Within DFT-LDA, a neutral missing Te atom (next to 2 Ni) in monoclinic NiSnTe₄ (P2/m) (supercell of 24 atoms) is found to have a density of states N(E) averaged over approximately EF ± 0.4 eV of 0.520 states/eV per atom. A neutral Pt vacancy (next to 4 Mg, 4 Pt and 4 Zr) in Mg2ZrPt3 (P4/mmm) (24-atom cell) was studied in DFT (PBEsol), where its density of states N(E) averaged over approximately EF ± 0.4 eV equals 0.519 states/eV per atom. monoclinic ZrTaNb (Cm) was studied in DFT (PBEsol), where its density of states N(E) averaged over approximately EF ± 0.4 eV equals 1.351 states/eV per atom. NbTi2SnS8 (C2) was studied in DFT (r2SCAN), where its density of states N(E) averaged over approximately EF ± 0.4 eV equals 0.330 states/eV per atom. NbCoAl (I4mm) was studied in mBEEF, where its density of states N(E) averaged over approximately EF ± 0.4 eV equals 0.612 states/eV per atom, its spin polarisation of the electronic states near the Fermi level equals -14.14 % and its largest single-site spin moment (m_max) equals 1.317 Bohr magnetons. Within DFT (PBEsol), Re substituting for Ti in Cr3Si-type Ti₃Pt (1 of 24 replaced) is found to have a density of states N(E) averaged over approximately EF ± 0.4 eV of 1.096 states/eV per atom. Within HISS, Pb substituting for Ga in tetragonal LaIr₂Ga₂ (I4/mmm) (1 of 10 replaced) is found to have a density of states N(E) averaged over approximately EF ± 0.4 eV of 0.336 states/eV per atom. Within mBEEF, a neutral Zr-on-Hf antisite in Y2HfZrN4 (P2/m) (32-atom cell) is found to have a density of states N(E) averaged over approximately EF ± 0.4 eV of 0.225 states/eV per atom. Within DFT (r2SCAN), tetragonal Hf₈Ni₃Ge (P422) (remark: doubtful) is found to have a density of states N(E) averaged over approximately EF ± 0.4 eV of 1.060 states/eV per atom. Ge substituting for Si (next to 5 Hf, 3 Pd and 1 Si) in monoclinic Hf₂PdSi₂ (C2/m) (1 of 12 replaced) was studied in hybrid DFT (HSE06), where its density of states N(E) averaged over approximately EF ± 0.4 eV equals 0.309 states/eV per atom. Within DFT (PBEsol), Sn substituting for Al in tetragonal MoPd₆Al (P4/mmm) (1 of 4 replaced) is found to have a density of states N(E) averaged over approximately EF ± 0.4 eV of 0.705 states/eV per atom, a spin polarisation of the electronic states near the Fermi level of 12.69 % and a largest single-site spin moment (m_max) of 0.454 Bohr magnetons. S substituting for O in cubic spinel CuRh₂O₄ (1 of 16 replaced) was studied in DFT (r2SCAN) (remark: doubtful: the cells may differ in a second way, such as a distortion that only some of them made, so their differences needn't come from the stated change), where its density of states N(E) averaged over approximately EF ± 0.4 eV equals 0.641 states/eV per atom and its spin polarisation of the electronic states near the Fermi level equals -37.45 %.